| Crystal | Symmetry | Functional | Volume [Å³ per atom] |
|---|---|---|---|
| As4 Cd1 Ga1 In1 Sn1 | I-4 | r2SCAN | 26.9 |